First-principles data

DFT-r2SCAN predicts that hexagonal AlPdY has an energy of formation of -0.92 eV per atom.
MACE-MPA-0 (machine-learned potential) gives Au2Pt in P-3m1 a volume of 17.1 Å³ per atom.
DFT-r2SCAN gives ordered Ca0.8Ba0.2Te in I4/mmm an energy of formation of -1.91 eV per atom.
DFT-HSE06 gives AgGaSe2 (silver gallium diselenide) in P-4m2 a calculated band gap of 0.94 eV. Experimentally, AgGaSe2 (chalcopyrite, I-42d) has a band gap of 1.8 eV (298 K, direct).
DFT-r2SCAN predicts that SrZrSb in I4/mmm (remark: without LO-TO splitting) has a top optical phonon of 196 cm⁻¹.
DFT-r2SCAN predicts that AlZnSr4 in P4/mmm has an energy of formation of -0.12 eV per atom.
DFT-r2SCAN predicts that AlIn2AsSb2 in P3m1 ((0001)-plane biaxial strain: +2%, cell clamped out of plane) has a mean distance to the nearest neighbour of 2.696 Å, a shortest distance from In to its first shell of neighbours of 2.668 Å and a longest distance from In to its first shell of neighbours of 2.860 Å.
DFT-PBEsol predicts that NiRuGe2 in Fm-3m has an energy of formation of -0.08 eV per atom.
DFT (LDA) gives ordered Mg0.5Cd0.25Zn0.25O in P-4m2 (biaxially strained by +3% in the (001) plane) a volume of 12.5 Å³ per atom.
DFT-PBEsol gives BiCa4Se2I in I4/mmm (remark: doubtful) a mean electronic relative permittivity of 7.688 and a long-wavelength refractive index (mean over directions) of 2.773.
DFT-HSE06 gives NiPdGe in P4/nmm (uniaxial strain ε = +0.5% along [001]) a density of states within about 0.2 eV of the Fermi level of 0.133 states/eV per atom, an energy relative to the unstrained cell of 0.225 meV/atom and a uniaxial stress, positive in tension of 1.063 GPa.
DFT-PBEsol gives YLiSe2 in P4/mmm a volume of 22.3 Å³ per atom.
PET-OMAD-S (machine-learned potential) gives AlAgMg2Te4 in I-42m (remark: without LO-TO splitting) a top optical phonon of 302 cm⁻¹.
DFT (LDA) gives BiNbO4 (bismuth niobate) in Cmc2_1 a calculated band gap of 2.41 eV. When BiNbO4 (phase not stated) is measured, the band gap is 2.6 eV.
DFT-PBEsol predicts that MoGd3O6 in R-3 (remark: doubtful: the cells may be in different spin or electronic states, so their differences needn't come from the stated change) has a net moment of 2.10 μB per atom.
DFT-PBEsol gives MoP in P-6m2 (+4.5% shear strain between [0001] and [11-20]) a density of states within about 0.2 eV of the Fermi level of 0.385 states/eV per atom, a mean Fermi velocity of 6.251 10⁵ m/s, a Drude plasma energy (mean over directions) of 5.519 eV, a resistivity times mean free path, ρλ (mean over directions) of 11.22 10⁻¹⁶ Ω m², an energy relative to the unstrained cell of 16.11 meV/atom and a shear stress of 8.137 GPa.
DFT-r2SCAN predicts that Mg2Cd3ZnO6 in C2 has a volume of 17.0 Å³ per atom.
DFT-HSE06 gives InAuNi2 in P4/mmm a density of states within about 0.2 eV of the Fermi level of 0.199 states/eV per atom, a shear modulus (Hill average) of 66.34 GPa, a Young's modulus (Hill average) of 174.4 GPa, an elastic constant C11 of 234.8 GPa, an elastic constant C12 of 110.0 GPa and an elastic constant C13 of 131.5 GPa.
DFT-PBEsol predicts that Hf3TaP in Pm-3m has a Poisson's ratio (Hill average) of 0.284, a longitudinal speed of sound in a polycrystal of 4.424 km/s, a transverse speed of sound in a polycrystal of 2.429 km/s and an elastic Debye temperature of 291.4 K.
AM05 gives Na2CuAs in Cmcm (+2% uniaxial strain along [001], other dimensions held) a calculated band gap of 0.56 eV.
DFT-HSE06 gives LiTlInNbTe4 in I222 a calculated smallest direct gap of 1.587 eV.
DFT-PBEsol gives NiLaGe in P4/nmm an energy of formation of -0.72 eV per atom.
AK13 gives NbTlO4 in Pnc2 (at the lattice parameters of InNbO4) a calculated band gap of 2.87 eV.
PET-OMat-S (machine-learned potential) gives AgZnSb in P4/nmm a volume of 20.9 Å³ per atom.